Calculated properties

Si0.5Ge0.5(100)-2×1 with one H per dimer atom, post-replacement of 0.8 H/nm² with Cl (1.23 nm² surface cell) was studied in r2SCAN+rVV10 (remark: one random arrangement of the alloy; this method missed its lab check on level shifts), where its vacuum level offset between the modified and unmodified surfaces (modified minus unmodified), referenced to the bulk-like region of the slab equals 0.19 eV.
Within B2GP-PLYP-D3(BJ)//ωB97X-D3(BJ), the gas-phase dissociative electron attachment e⁻ + GeCl2(OiPr) → GeCl2 + OiPr⁻ (remark: not checked against measurements) is found to have a reaction threshold energy from thermochemistry at 0 K of 0.10 eV.